{"formula": "perovskite CaTiO₃ with 1 Ca replaced by Y and 1 Ti by Al in a supercell of 8 formula units", "case": "space group P1, single quasi-random configuration, relaxed stress-free cell, referred to pseudocubic axes a ≤ b ≤ c", "xc": "PBEsol on r2SCAN+rVV10 geometries", "remark": "not checked against measurements", "average oxygen Born charge along a [e]": -2.97, "mean oxygen dynamical effective charge along the b axis [e]": -2.99, "mean cc component of the Born effective charge tensor of O [e]": -2.93}
{"formula": "amorphous Al2O3 with 7.2 OH per nm²", "case": "O atom (bonded to H and Si, and to Al of the surface) of intact adsorbed SiMe3(OH), coverage 0.90 per nm²", "xc": "HSE06 ΔSCF on r2SCAN+rVV10 geometries", "remark": "not checked against measurements; one small patch, and a learned potential made the glass; the surface is metastable, as it has a lower form", "core-level O 1s binding-energy shift (relative to O bonded to H and Si in gaseous SiMe3(OH)) [eV]": 0.97}
{"formula": "rock salt AlN with Mg on 12.5% of the cation sites and Zr on 12.5% of the cation sites", "case": "stress-free, one quasi-random Al36Mg6Zr6N48 cell", "xc": "HSE06 on r2SCAN+rVV10 geometries", "remark": "not checked against measurements", "VBO vs. wurtzite phase, anion-site alignment [eV]": 0.00, "lowest unoccupied level relative to that of the wurtzite phase, aligned at the anions [eV]": -0.23}
{"formula": "bare NiSi(010), in the setting Pnma, whose b is the shortest axis", "case": "surface Si atom (bonded to 4 Ni and Si, and to Si of the adsorbate; 0.1 Å above the adsorbate-free surface's top heavy atom) beside reacted SiCl4 (split into Cl3Si (on Ni and Si) and Cl (on Si)), coverage 0.89 per nm²", "xc": "PBEsol ΔSCF on r2SCAN+rVV10 geometries", "remark": "its lab check passed, but had no case like this; the thin slab distorts; the surface is metastable, as it has a lower form; other products may be lower", "Si 2p3/2 BE (vs. EF, one-point calibration to experiment) [eV]": 99.39, "Si 2p3/2 CLS relative to the substrate component [eV]": -0.37}
{"formula": "underdense amorphous InGaZnO₄ of density 5.53 g/cm³", "case": "O atom (bonded to 4 In at 2.13 to 2.34 Å), melt-quench model no. 8, without defects", "xc": "LAK on r2SCAN geometries", "remark": "such values missed their lab check; a learned potential made the glass", "¹⁷O quadrupolar coupling constant C_Q [MHz]": 3.04}
{"formula": "bare W(110)", "case": "C atom (bonded to 2 H and C, and to 3 W of the surface) of intact adsorbed (2,4-dimethylpentadienyl)(ethylcyclopentadienyl)ruthenium, coverage 0.88 per nm²", "xc": "PBEsol ΔSCF on r2SCAN+rVV10 geometries", "remark": "its lab check passed, but had no case like this; partly dissociated, with a bond stretched by over 18%", "C 1s BE (vs. EF, one-point calibration to experiment) [eV]": 284.87}
{"formula": "surface reaction CH₃CCH_ads → CH₃CC_ads + H_ads on single-crystal Ni(111)", "xc": "rev-vdW-DF2", "remark": "this method missed its lab check", "transition-state energy relative to the adsorbed reactant [eV]": 1.05, "ETS relative to the gas-phase reactant [eV]": -1.66}
{"formula": "amorphous Si₂N₂O surface terminated with 1.7 NH₂, 3.4 OH and 3.4 NH groups per nm²", "case": "reaction O-H* + Ru(EtCp)2 → O-Ru(EtCp)* + EtCpH (Ru(EtCp)2 = bis(ethylcyclopentadienyl)ruthenium), 1.18 nm² supercell, gas pressure 10 Pa", "xc": "transition-state theory on optB88-vdW//r2SCAN+rVV10", "remark": "r2SCAN+rVV10 missed its lab check on sticking probabilities; its edge-sharing tetrahedra may be unusually reactive; one patch of a glass that a learned potential made; the slab has a lower form", "log10 of net reaction events per site per second at 150 °C, disregarding competing reactions": -16.7, "log10 of net reaction events per site per second at 250 °C, disregarding competing reactions": -12.6, "log10 of net reaction events per site per second at 350 °C, disregarding competing reactions": -9.9, "log10 of net reaction events per site per second at 450 °C, disregarding competing reactions": -8.0}
{"formula": "m-phase ZrO₂ (P21/c) containing scandium at 9.38% and vanadium at 9.38% of all cations", "case": "fully relaxed Zr₂₆Sc₃V₃O₆₄ supercell, one special quasi-random structure", "xc": "GGA-PBEsol", "remark": "not checked against measurements", "mean optical dielectric constant": 5.61}
{"formula": "amorphous SiO2 with 4.1 OH per nm²", "case": "reaction O-H* + benzaldehyde → O-(benzaldehyde·H)*, 1.45 nm² cell", "xc": "r2SCAN+rVV10", "remark": "one patch of a glass that a learned potential made; the slab has a lower form", "dTS(H–O) of the bond formed in the reaction [angstrom]": 0.98, "dTS(C–O) of the bond formed in the reaction [angstrom]": 2.31, "O–H separation at the saddle point for the bond that breaks [angstrom]": 2.07, "lower bound on the imaginary frequency along the reaction coordinate at the transition state [cm⁻¹]": 112, "ΔE_ZPE of the transition state with respect to the isolated reactants [eV]": 0.09}
{"formula": "Mo(110) (clean surface)", "case": "inhibitor layer of bis(dimethylamino)dimethylsilane (bound by SiMe2(NMe2)2 → SiC6H17N2* + ½ H2), surface cell area 1.54 nm²", "xc": "optB88-vdW//r2SCAN+rVV10", "remark": "r2SCAN+rVV10 missed its lab check on layers' densities and losses; the full layer is bonded otherwise than a lone molecule", "reaction energy per added molecule from 1.3 to 2 per nm² [eV]": -0.72}
{"formula": "Pca2_1 HfO₂ (011) slab in vacuum (6 cation layers)", "case": "c as the polar axis, unpassivated", "xc": "r2SCAN+rVV10", "remark": "not checked against measurements; it may have no barrier to the lower form; only metastable", "effective coordination number (ECN) in cation layer 1, counting from the positively polarised face": 4.6, "effective coordination number (ECN) in cation layer 2, counting from the positively polarised face": 6.2, "effective coordination number (ECN) in cation layer 3, counting from the positively polarised face": 6.4, "effective coordination number (ECN) in cation layer 4, counting from the positively polarised face": 6.7, "effective coordination number (ECN) in cation layer 5, counting from the positively polarised face": 6.3, "effective coordination number (ECN) in cation layer 6, counting from the positively polarised face": 5.3}
{"formula": "SiH2(NEt2)2 adsorbed on Si(100)-(2×1), with one OH and one H on each dimer, and every OH on the same side of the row", "case": "coverage 0.42 per nm², intact", "xc": "RPBE-D3//r2SCAN+rVV10", "remark": "not checked against measurements", "adsorption energy, negative when adsorption is favourable [eV]": -0.74}
{"formula": "CoSi₂(111) without adsorbates, its outer trilayer consisting of one Co plane between two Si planes", "case": "O atom (in OH; bonded to H, and to Si of the surface; accepting an H bond from O) of reacted H2O2 (split into OH (on Si) and OH (on Co and Si)), adsorbed at an areal density of 0.91/nm²", "xc": "PBEsol ΔSCF on r2SCAN+rVV10 geometries", "remark": "not checked against measurements; other products may be lower", "O 1s binding energy shift vs. O bound to H and O in gaseous H₂O₂, after adding the work function of the adsorbate-free surface [eV]": -4.10}
{"formula": "metathesis reaction In(CH₃)₃ + Al(CH₃)₂Cl → In(CH₃)₂Cl + Al(CH₃)₃ in the gas phase", "xc": "ωB97X-D3(BJ)", "first reactant's reacting In–C bond length [angstrom]": 2.15, "MBO of the reacting In–C bond in reactant 1": 1.03, "Hirshfeld stockholder charge of the first reactant's indium atom [e]": 0.60, "length of the reacting Al–Cl bond in the second reactant [angstrom]": 2.11, "Mayer bond order (MBO) of the reactive Al–Cl bond in the second reactant": 1.14, "Hirshfeld charge of the aluminum atom in the second reactant [e]": 0.58}
{"formula": "w-AlN", "case": "P–vacancy pair moving on the N sublattice, path: the lowest for long-range travel within one plane, charge +1", "xc": "DD-r2SCAN", "remark": "a rival form or path lies close; not checked against measurements", "migration volume ΔVm = ∂Em/∂P [Å³]": 4.8, "dE_m/dε for in-plane biaxial strain, (001) plane (ε > 0 in tension) [meV/%]": -24, "min. dE_m/dε over orientations (uniaxial stress ∥ [100], tensile ε > 0) [meV/%]": -51, "max. dE_m/dε over orientations (uniaxial stress ∥ [100], tensile ε > 0) [meV/%]": 55}
{"formula": "gas-phase reaction Al(CH3CH(CH2)CH3)2(Me-amd) → Al(CH3NC(CH2)NCH3)(CH3CH(CH2)CH3) + CH3CH(CH3)CH3", "case": "Me-amd: N,N'-dimethylacetamidinate", "xc": "RPBE//PBE0-D3(BJ)", "remark": "not checked against measurements", "molar enthalpy of reaction at 298 K [kJ mol⁻¹]": 82.5}
{"formula": "gas-phase dissociation Ga(EtCp)Me⁻ (rearranged) → Ga(EtCp) + CH3⁻", "xc": "ωB97M-V//ωB97X-D3(BJ)", "remark": "not checked against measurements", "ΔE_diss(0 K) [eV]": 1.90}
{"formula": "the reaction CHCHCHCCHCHC* + O* → CCHCHCCHCHC* + OH* on Rh(211)", "xc": "harmonic transition-state theory on optB88-vdW//rev-vdW-DF2", "remark": "the same calculation in rev-vdW-DF2 missed its lab check on barriers", "base-10 logarithm of the per-site forward rate constant in s⁻¹ at 200 °C and unit coverages": -1.6, "base-10 logarithm of the per-site forward rate constant in s⁻¹ at 300 °C and unit coverages": 1.0, "base-10 logarithm of the per-site forward rate constant in s⁻¹ at 400 °C and unit coverages": 2.7, "log10 of the reverse rate constant in s⁻¹ at 300 °C, per site at unit coverages": -5.0}
{"formula": "gas-phase negative ion formation via e⁻ + GaClI → GaI⁻ + Cl", "xc": "CCSD(T)//ωB97X-D3(BJ)", "remark": "not checked against measurements", "thermochemical threshold at 0 K [eV]": 1.63}
{"formula": "NiSi₂", "sg": "Fm3̄m, #225", "case": "freestanding NW (wire axis ∥ [100], D = 0.43 nm), 6 atoms/cell, cell formula Ni₂Si₄", "xc": "PBEsol on rescaled r2SCAN geometries", "remark": "partly reconstructed from the ideal cut", "N(EF) (with broadening, EF within the gap) [states/(eV atom)]": 0.0722}
{"formula": "the reaction 2 Ru(C6H6)(chd)(g) + 3 SiH3N(CH3)2(g) → Ru2Si3(s) + 2 C6H6(g) + 3 CH3NCH2(g) + 6 C2H2(g) + 8 H2(g)", "case": "chd: 1,3-cyclohexadiene", "xc": "ωB97M(2) with measured sublimation enthalpies and rev-vdW-DF2's formation energy of the solid", "remark": "the same calculation in ωB97M-V missed its lab check", "enthalpy of reaction at 298 K [eV]": 12.59}
{"formula": "anatase (TiO₂)", "case": "point defect Pdᵢ", "xc": "r2SCAN with HSE06 band edges", "remark": "a lower state may be missing; an unsure finite-size correction; such peaks were too low in GaN", "luminescence peak if a centre of charge +4 captures an electron radiatively [eV]": 0.81}
{"formula": "formation of [Cu(C₂H₃O₃)(H₂O)₄]⁺ from [Cu(H₂O)₆]²⁺ and C₂H₃O₃⁻ with release of 2 H₂O in aqueous solution", "case": "ligand, in any protonation state: glycolate", "xc": "ωB97M-V/C-PCM//B3LYP-D4 with no outer waters", "remark": "the same calculation in ωB97M-V/SMD missed its lab check", "log10 K_assoc at T = 25 °C": 11.8}